First-principles data

r²SCAN run on silver diphosphide in P21/c, #14, (10-1) slab, Ag termination above P, from the bulk band edges finished: ionization potential = 4.70 eV
r²SCAN run on Y3Co in Pnma, (010) surface, ending in Y over YCo finished: outer atoms move out from slab middle (Y) = -0.20 Å
r²SCAN run on BaH2TeO2F4 in Pmn21, (110) surface, ending in half a plane of H2F2 over F finished: empty surface states below conduction bottom = 0.66 eV, tensile surface stress averaged over directions = 0.8 N/m
r²SCAN run on Ti4O in Pmmm, (100) surface, ending in Ti6O over Ti6O2 finished: work function = 4.22 eV
HSE06 run on BaAg2GeSeS3 in P1, #1, (1-11) slab, 2 S termination above BaAg2Ge, from the bulk band edges finished: ionization potential = 5.19 eV
r²SCAN run on Ni0.233Ru0.767Al in Pm-3m, #221, random-alloy phase finished: mean nearest neighbour distances (Ni–Al) = 2.57 Å, mean nearest neighbour distances (Ru–Al) = 2.56 Å
r²SCAN run on Ca2Ni3 in Cmce, #64, (001) slab, a half-occupied layer of Ni termination above Ca finished: work function = 2.82 eV
r²SCAN run on TmMoO4F in C2/m, #12 finished: volume = 15.6 Å³ per atom
r²SCAN run on SrMg4Ga2 in Cmmm, #65, (010) slab, a half-occupied layer of Sr termination above Ga finished: tensile surface stress averaged over directions = -0.8 N/m
r²SCAN run on W2NiB2 in Immm, #71, (011) slab, Ni termination above WB and, on the other side, WB termination above WB finished: mean surface energy = 3.75 J/m², mean tensile surface stress averaged over directions = 4.0 N/m
r2SCAN+rVV10 with HSE06 band edges run on LaMg3Bi3 in R-3, #148, Te at the Bi position (TeBi) (remark: further charges may be stable) finished: transition level above valence band (+1/0) = 1.02 eV, transition level below conduction band (+1/0) = 0.02 eV
r2SCAN+rVV10 with HSE06 band edges run on AgCuZnSnTe4 in I-4, #82, Sr at the Ag position (SrAg), in the growth environment that most promotes this defect finished: formation energy with Fermi level at valence band top (charge +1) = 1.69 eV, formation energy with Fermi level at valence band top (charge 0) = 2.12 eV
r²SCAN run on ScNiPtCu in Pmmm, #47, (111) slab, ScNiPtCu termination above ScNiPtCu finished: tensile surface stress averaged over directions = 2.7 N/m
r2SCAN+rVV10 with HSE06 band edges run on GaSe2 in P1, #1, H interstitial (H(i)), in the growth environment that most promotes this defect finished: formation energy with Fermi level at valence band top (charge +1) = 0.43 eV, formation energy with Fermi level at valence band top (charge 0) = 1.16 eV, formation energy with Fermi level at valence band top (charge -1) = 2.30 eV
r²SCAN run on ZnBeSi2N4 in I-4, #82, (110) slab, N termination above BeSi and, on the other side, ZnSiN2 termination above N finished: mean surface energy = 2.42 J/m², filled surface states above valence top = 0.57 eV, empty surface states below conduction bottom = 0.29 eV, mean tensile surface stress averaged over directions = -0.3 N/m
r2SCAN+rVV10 run on trigonal GST147 finished: volume = 31.7 Å³ per atom
r2SCAN+rVV10 with HSE06 band edges run on Te2Se in P63mc, Se vacancy (remark: further charges may be stable) finished: zero phonon line (hole capture at charge 0) = 0.57 eV, relaxation energy (hole capture at charge 0) = 0.23 eV, mean phonon energy (hole capture at charge 0) = 11 meV, lower bound on the Huang Rhys factor (hole capture at charge 0) = 20.9, classical barrier to nonradiative capture (hole capture at charge 0) = 0.13 eV, emission peak if radiative (hole capture at charge 0) = 0.35 eV
r2SCAN+rVV10 with HSE06 band edges run on SrCa2Te3 in Immm, #71, La at the Ca position (LaCa) (remark: further charges may be stable) finished: unpaired electrons (charge +1) = 0.00, unpaired electrons (charge 0) = 1
r²SCAN run on tricalcium disilicate in Ima2, #46, Ca_Si + Si_Ca antisite pair, charge: 0 finished: energy to exchange two nearby atoms = 4.07 eV
r2SCAN+rVV10 run on BaAgBi in P63/mmc, (10-12) surface, ending in AgBi over 2 Ba finished: outer atoms move out from slab middle (Ag) = -0.40 Å, outer atoms move out from slab middle (Bi) = -0.01 Å
HSE06 run on BaMgF4 in Cmc21, interstitial F finished: transition level above valence band (+1/0) = 0.96 eV, transition level below conduction band (+1/0) = 8.35 eV, transition level above valence band (0/-1) = 2.38 eV, transition level below conduction band (0/-1) = 6.93 eV
r2SCAN with HSE06 band edges run on Sr3CaHf4O12 in Pm, #6, La at the Ca position (LaCa), in the growth environment that most promotes this defect (remark: further charges may be stable) finished: formation energy with Fermi level in mid gap = -1.99 eV
r2SCAN+rVV10 with HSE06 band edges run on MgHgSe2 in P-4m2, #115, H interstitial (H(i)), in the growth environment that most promotes this defect finished: formation energy with Fermi level in mid gap = 1.06 eV
r²SCAN run on GdYWO6 in P212121, #19, random-alloy phase finished: mean nearest neighbour distances (Gd–O) = 2.36 Å, mean nearest neighbour distances (Y–O) = 2.34 Å